DFT results

Cu2Sn3SiN4 [P-421m] was studied in r²SCAN+rVV10, where its V/N equals 18 Å³ per atom.